Ga4 Mo1 V1 Zr1 (#119); HSE06 hybrid DFT; calculated band-gap energy 0.00 eV
iridium, (0001)-oriented film, thickness ≈ 13 Å, Pt substituted for the outermost Ir; r2SCAN meta-GGA; calculated band-gap energy 0.00 eV
Au1 Ba1 In3(100) slab (#107), 4.7 Å thin film; HSE06 hybrid DFT; calculated band-gap energy 0.00 eV
Pb1 S2 Sn1(010) slab (#59), 5.8 Å thin film; GGA-PBEsol; calculated band-gap energy 1.27 eV; vs expt.: bulk Pb1 S2 Sn1 (Pnma): optical gap = 1.05 eV
Pd1 Si2 Y3 Zn3 (#189); DFT-LDA; calculated band-gap energy 0.00 eV
As1 Mg1 Ru1 (#189); HSE12; calculated band-gap energy 0.00 eV
HfCo6Zn5 (Cmmm); GGA-PBEsol; calculated band-gap energy 0.00 eV
Hf2 N4 Sc3 (#12); HSE06 hybrid DFT; calculated band-gap energy 0.00 eV
Nb1 Ru5 Si4 (#123); TM; calculated band-gap energy 0.00 eV
Hg1 S3 Sn2 (#139); HSE06 hybrid DFT; calculated band-gap energy 0.00 eV
Ga2 Pd1 Sc3, (101)-oriented film, around 9 Å thick, {310} surface in the parent cubic setting, substitutional Pb on the outermost Ga sites; vdW-DF-cx; calculated band-gap energy 0.00 eV
As1 Cu1 K2 P1 Rb3 (#160); HSE06 hybrid DFT; calculated band-gap energy 1.43 eV
Fr2 Rb1 Sb1(0001) slab (#194), 18.0 Å thin film; HISS; calculated band-gap energy 0.51 eV
Ba1 Si1 Te3(010) slab (#2), 7.7 Å thin film; HSE12; calculated band-gap energy 2.18 eV
Nb5 Pd1 Ru6(001) slab (#71), 12.7 Å thin film; HSE06 hybrid DFT; calculated band-gap energy 0.00 eV
Fr2 Te3(110) slab (#36), 13.9 Å thin film; r2SCAN meta-GGA; calculated band-gap energy 1.06 eV